DFT results

Compound  Space group  Case  Functional  Remark  Result
SrPtIn  Pnma  (010) surface, 4.5 Å film  DFT-PBEsol  -  surface energy σ 0.77 J m⁻²
Ag5Al3 intermetallic  -  (100)-oriented slab, film thickness ca. 9 Å, Miller indices {103} in the underlying tetragonal lattice, Pd substitution at the outermost Ag positions  HSE12  -  electron work function 4.51 eV
Mg3Y3Rh2Zn intermetallic  P-62m, no. 189  (10-10) surface plane, film thickness 6.4 Å  DFT-r2SCAN  -  surface energy σ 1.24 J m⁻²
Ge1 In1 S3  -  neutral Ge(S) (site 3 of 3) in a sheet, cell size N_atoms = 30  HISS  doubtful  IP 5.92 eV
CaOBr  -  Cl substituting for Br in a sheet, 1 in 8  DFT-PBEsol  -  IP 7.35 eV
Cu1 S1 Sb1(010)  Pnma, no. 62  film thickness 5.9 Å  DFT-r2SCAN  -  calculated direct gap E_g,dir 0.726 eV
PdNiIn3 intermetallic  P-3m1, no. 164  (11-20) surface plane, film thickness 4.4 Å  DFT-r2SCAN  -  average nearest-neighbor distance 2.670 angstrom; film thickness measured between the outermost atomic centers 2.718 angstrom; minimum nearest-neighbour distance 2.575 angstrom
Sc5PtAu4  P4/mmm  (101) surface, 13.2 Å film  HSE03  -  calculated E_g 0.00 eV
Mg2PbMnO6  R3  Sb substituting for Mg (site 1 of 2), 1 in 8  DFT-PBEsol  doubtful: the moment doesn't fit the electron count, so bands are partly filled on this k-mesh  calculated largest spacing between adjacent energy levels near the Fermi level 0.309 eV; calculated gap between the highest occupied and lowest unoccupied levels 0.000 eV
Ru5Rh7 intermetallic  P2/m, no. 10  Ni(Rh) (next to 5 Rh and 7 Ru), substituted fraction x = 1/14  HISS  -  density of states within about 0.4 eV of the Fermi energy 0.701 states/eV per atom
silver gold germanide (AgAu5Ge2)  Amm2, no. 38  -  r²SCAN-L  doubtful: it includes the strain energy of another functional's geometry  mixing enthalpy with respect to P63/mmc Ag3Ge and P63/mmc Au3Ge -15.13 meV/atom
hafnium molybdenum nitride (HfMoN2)  Pnma, no. 62  (010) surface plane, film thickness 6.0 Å  PET-OMAD-S (machine-learned potential)  -  surface energy σ 2.27 J m⁻²